Calculated properties

We ran HISS on the (112̄0) EuAuAs surface (P6₃/mmc, no. 194) (8.8 Å thick layer) (remark: doubtful) and found that its E_vac − E_CBM is 3.42 eV.
We ran DFT (PBEsol) on the (100) surface of GaAl3BAs5 (Imm2) (7.7 Å film) and found that its E_vac − E_CBM is 4.59 eV.
When a neutral missing sulfur atom (site 2 of 3) in a sheet of ZnPS₃ (cell size N_atoms = 30) is calculated with DFT-LDA (remark: doubtful), the E_vac − E_CBM is 3.98 eV.
When the (112̄0) CdZn₂Se₂Te surface (P3m1, no. 156) (6.3 Å thick layer) is calculated with hybrid DFT (HSE06), the E_vac − E_CBM is 3.53 eV.